First-principles data

FrCoBr₃ (space group #194), neutral vacancy on the Co sublattice, 30-atom cell by hybrid DFT (HSE06) (remark: doubtful) => calculated largest gap near E_F 0.615 eV
Sc₂Zn(100) (space group #139), 9.8 Å film by DFT (PBEsol) => specific surface energy 1.45 J m⁻²